Nb₂CoPd in No. 123 was studied in r2SCAN, where its magnetic moment equals 0.00 μB per atom. ZrNiZn in No. 189 was studied in r2SCAN, where its cell volume per atom equals 15.4 Å³/atom. Mg2CrPt9 in P4/mmm was studied in r2SCAN, where its magnetic moment equals 0.00 μB per atom. Sr₂Mg₃Si₄ in No. 12 was studied in HSE06, where its calculated band-gap energy equals 0.00 eV. Rb2NbBr4Cl2 in I4/mmm was studied in HSE06, where its calculated min. direct gap equals 1.62 eV. Within r2SCAN, Hf4CuSi4 in C2/m is found to have a compression modulus of 161 GPa. ScIr2Al in P4/mmm was studied in r2SCAN, where its unscreened Drude plasma energy equals 2.45 eV, its smallest principal Drude plasma energy ħω_p equals 1.38 eV, its lowest plasmon frequency equals 16.58 eV, its solar absorptivity of the opaque material equals 45 %, its luminous transmittance of a 10 nm thick film equals 27 % and its spectral extent of optical hyperbolicity equals 0.32 eV. Ca₂CuZn₇ in No. 115 was studied in r2SCAN, where its Ca 3d partial density of states at the Fermi level per eV per Ca atom equals 0.71, its Cu 3d partial density of states at the Fermi level per eV per Cu atom equals 0.088 and its Zn 3d partial density of states at the Fermi level per eV per Zn atom equals 0.008. Within r2SCAN, ordered Hf₀.₅Ti₀.₅AgGe₂ in No. 99 is found to have an absolute value of the nuclear quadrupole coupling constant of titanium of 3.11 MHz, a Ti NQR frequency ν_NQR (highest line) of 0.666 MHz, a zz component of the Ag electric-field-gradient tensor in its principal axis system of 1.52 ×10²¹ V/m² and an EFG asymmetry (Ag) of 0.76. Li₃IrH₆ in No. 62 was studied in r2SCAN shifted to the HSE06 gap, where its direct-transition absorption onset at α = 1 × 10⁴ cm⁻¹ equals 4.61 eV, its calculated onset energy in excess of the band gap E_g equals 0.45 eV, its direct-transition absorption onset at α = 10 × 10⁴ cm⁻¹ equals 5.33 eV, its direct optical absorption coefficient α at λ = 589 nm equals 0.00 per μm and its ideal solar conversion efficiency of a 0.5 micron thick PV cell without phonon-assisted absorption equals 0.0 %. RbHg₂RuBr₈ in No. 2 was studied in HSE06, where its calculated min. direct gap equals 1.97 eV. Within r2SCAN, recoil-free γ-ray resonance absorption by tin-119 in LaPt₃Sn in No. 99 is found to have a Sn isomer shift δ (vs. CaSnO₃ or SnO₂) of 1.62 mm/s, a quadrupole splitting ΔE_Q of Sn of 1.03 mm/s, a zz component of the Sn electric-field-gradient tensor in its principal axis system of -12.5 ×10²¹ V/m² and an EFG asymmetry (Sn) of 0.00.